Calculated properties

[PBEsol on HSE06 geometries] 4H-silicon carbide, silicon-site technetium, 4H polytype, charge 0, spin 1/2, on the quasi-cubic site of Si, about C1 symmetry, nucleus: Si with 4 C at 1.87 to 1.89 Å, 3.12 Å from the atom with the most spin: net spin on the atom (in its Voronoi cell) = 0.016 electrons
[r²SCAN on HSE06 geometries] beta-Si3N4 in P63/m, Sc on Si's site, charge 0, spin 1/2, about Cs symmetry, nucleus: Si with 4 N at 1.71 to 1.74 Å, 1.74 Å from the atom with the most spin, the higher in isotropic coupling's size of 2 such: net spin on the atom (in its Voronoi cell) = -0.003 electrons
[HSE06] rutile tin dioxide, niobium–indium complex (Nb(Sn)–In(Sn)), charge +1, spin 1/2, about Cs symmetry, nucleus: Sn with 6 O at 2.05 to 2.11 Å, 4.9 Å from the atom with the most spin, mean of 2 alike: net spin on the atom (in its Voronoi cell) = 0.000 electrons
[PBEsol on HSE06 geometries] monoclinic hafnium oxide in P21/c, monoclinic, zirconium–tungsten complex (Zr(Hf)–W(Hf)), charge +1, spin 1/2, about C1 symmetry, nucleus: Hf with 7 O at 2.03 to 2.24 Å, 3.3 Å from the atom with the most spin: net spin on the atom (in its Voronoi cell) = 0.002 electrons
[r²SCAN on HSE06 geometries] diamond cubic Si in Fd-3m, Bi on Si's site next to S on Si's site, charge 0, spin 1/2, about Cs symmetry, nucleus: Si with 4 Si at 2.34 to 2.36 Å, 5.82 Å from the atom with the most spin, mean of 2 alike (remark: probably depends on the cell's size): net spin on the atom (in its Voronoi cell) = 0.006 electrons
[DD-PBE0 on HSE06 geometries] monoclinic zirconia in P21/c, monoclinic, zirconium-site ruthenium, charge -1, spin 1/2, about C1 symmetry, nucleus: Ru with 6 O at 1.99 to 2.23 Å, part of the defect and with the most spin: net spin on the atom (in its Voronoi cell) = 0.859 electrons
[PBEsol on HSE06 geometries] α-Al2O3 in R-3c, Ga on Al's site next to interstitial Cu, charge +2, spin 1/2, about C1 symmetry, nucleus: Cu with 6 O at 1.90 to 2.04 Å and 2 Al at 2.24 to 2.25 Å, part of the defect and with the most spin: net spin on the atom (in its Voronoi cell) = 0.566 electrons
[HSE06] hafnium silicate in I41/amd, tetragonal, hafnium-site iron, charge +1, spin 7/2, about C1 symmetry, nucleus: Si with 4 O at 1.60 to 1.66 Å, 3.32 Å from the atom with the most spin: net spin on the atom (in its Voronoi cell) = -0.012 electrons, net s spin on the atom (in its PAW sphere) = -0.005 electrons, net p spin on the atom (in its PAW sphere) = -0.011 electrons, net d spin on the atom (in its PAW sphere) = 0.001 electrons
[PBEsol on HSE06 geometries] diamond-cubic germanium, substitutional vanadium atom, at the measured lattice, charge -1, spin 1, about Td symmetry, nucleus: V with 4 Ge at 2.46 to 2.47 Å, part of the defect and with the most spin: net spin on the atom (in its Voronoi cell) = 2.058 electrons
[PBEsol on HSE06 geometries] HfZrO4 in Pc, F on O's site next to Si on Hf's site, polar orthorhombic phase, Hf and Zr in alternate (001) planes, charge 0, spin 1/2, on the O site with 2 Hf and 1 Zr at a mean 2.11 Å, about C1 symmetry, nucleus: Hf with 7 O at 2.03 to 2.26 Å, 3.39 Å from the atom with the most spin (remark: this charge is never the stable one): net spin on the atom (in its Voronoi cell) = 0.011 electrons
[DD-PBE0 on HSE06 geometries] hexagonal lanthanum oxide in P-3m1, trigonal, lanthanum-site zinc, charge +2, spin 3/2, about C3v symmetry, nucleus: La with 7 O at 2.35 to 2.80 Å, 2.77 Å from the atom with the most spin, mean of 6 alike (remark: a lower, rearranged state exists; the ground state is unsure): net spin on the atom (in its Voronoi cell) = -0.005 electrons
[r²SCAN on HSE06 geometries] rutile germanium dioxide in P42/mnm, tetragonal, germanium-site chromium, charge +1, spin 1/2, about D2h symmetry, nucleus: Cr with 6 O at 1.84 to 1.88 Å, part of the defect and with the most spin: net spin on the atom (in its Voronoi cell) = 1.251 electrons
[r²SCAN on HSE06 geometries] wurtzite aluminum nitride in P63mc, hexagonal, silicon–scandium complex (Si(Al)–Sc(Al)), charge 0, spin 1/2, about C1 symmetry, nucleus: Al with 4 N at 1.87 to 1.90 Å, 5.32 Å from the atom with the most spin: net spin on the atom (in its Voronoi cell) = 0.010 electrons
[r²SCAN on HSE06 geometries] carbon in Fd-3m, cubic, substitutional iron atom, charge +1, spin 1/2, about D2d symmetry, nucleus: C with 4 C at 1.54 Å, 3.56 Å from the atom with the most spin, mean of 4 alike: net spin on the atom (in its Voronoi cell) = 0.000 electrons
[r²SCAN on HSE06 geometries] zinc-blende GaP in F-43m, vacancy of Ga next to interstitial H, charge -1, spin 1/2, about Cs symmetry, nucleus: P with 3 Ga at 2.35 to 2.36 Å, with the most spin: net spin on the atom (in its Voronoi cell) = 0.537 electrons
[DD-PBE0 on HSE06 geometries] rutile titanium dioxide in P42/mnm, tetragonal, titanium-site osmium, charge +3, spin 1/2, about D2h symmetry, nucleus: Ti with 6 O at 1.91 to 2.09 Å, 3.64 Å from the atom with the most spin, mean of 4 alike: net spin on the atom (in its Voronoi cell) = 0.007 electrons